Calculated properties

* INT2 for Zr–O bond cleavage in Zr(OH)3-OZr(OH)3 (ZrO2 cluster model) by aqueous HF2⁻, 1 further explicit water, etchant at 1 mol/L, a path on which the metal first binds the new group; at this point: with the bond whole and a new group other than water on the metal: ωB97M-V/SMD//B3LYP-D4 Wiberg bond index of the Zr–O bond to the leaving group 0.76, IAO net charge q(Zr) of the central atom 1.74 e, IAO atomic charge on the departing O atom -0.87 e
* third saddle point along the reaction path for Zr–O bond rupture by H3PO4 in water-solvated ZrF3-OZr(OH)3 (cluster model for ZrO2), 3 further explicit waters, etchant at 1 mol/L, a path on which the metal first binds the new group; at this point: Zr-O forms: ωB97M-V/SMD//B3LYP-D4 Wiberg bond index of the Zr–O bond to the leaving group 0.42, Wiberg bond order of the Zr–O bond being formed 0.09